Simulation summary

Zn-for-Ta substitution in amorphous Ru50Ta50, mean over sites by RPBE on r²SCAN geometries (remark: the same calculation in r2SCAN missed its lab check; a learned potential made the glass; only 2 sites gave a value; sites were chosen for an easy hop of the host's atom) => activation energy of the vacancy hop relative to Ta's own (barrier difference less binding) -0.60 eV